## Ir2Cd3 (P-3m1)
PET-OMat-S (machine-learned potential) results
elastic constant C11: 146.3 GPa
elastic constant C12: 125.3 GPa
elastic constant C13: 62.91 GPa
elastic constant C33: 250.6 GPa
elastic constant C44: 19.36 GPa

## HfTaSi2 (P4/mmm)
PET-OMat-S (machine-learned potential) results
remark: doubtful: the cell is unstable against strain in DFT
elastic constant C11: 107.2 GPa
elastic constant C12: 218.4 GPa
elastic constant C13: 124.2 GPa
elastic constant C33: 210.1 GPa
elastic constant C44: 39.56 GPa